{"formula": "ruthenium oxide (RuO2)", "sg": "C2/m", "xc": "DFT (r2SCAN)", "DOS near E_F (about ±0.2 eV) [states/eV per atom]": 0.506}
{"formula": "HNiOCl (11-20)", "sg": "P6_3mc", "case": "5.0 Å film", "xc": "DFT (r2SCAN)", "highest spin magnetic moment among all atomic sites [Bohr magnetons]": 1.664}
{"formula": "Ti4N5", "sg": "I4/m", "case": "(100) surface, 6.6 Å film", "xc": "hybrid DFT (HSE06)", "computed electronic band gap [eV]": 0.00}
{"formula": "Sr2YTaO6", "sg": "P21/c", "xc": "DFT-LDA", "remark": "doubtful: it includes the strain energy of another functional's geometry", "formation energy from the elements [eV/atom]": -3.70}
{"formula": "CoAu3Al6 (11-20)", "sg": "P3m1", "case": "4.2 Å film", "xc": "DFT-LDA", "remark": "doubtful: it includes the strain energy of another functional's geometry", "surface energy [J/m2]": 1.34}
{"formula": "In6PAs4Sb", "sg": "P3m1", "case": "neutral As vacancy (site 2 of 4), 36-atom cell, from the pure elements", "xc": "DFT (PBEsol)", "remark": "doubtful", "defect formation energy [eV]": 2.30}
{"formula": "niobium subcarbide (Nb2C)", "sg": "P-3m1", "case": "Na_Nb defect, 1 in 18", "xc": "DFT (r2SCAN)", "substitution energy [eV]": 3.90}
{"formula": "SrMg2PtIn (100)", "sg": "I4mm", "case": "6.6 Å film", "xc": "DFT (PBEsol)", "DOS near E_F (about ±0.2 eV) [states/eV per atom]": 0.597}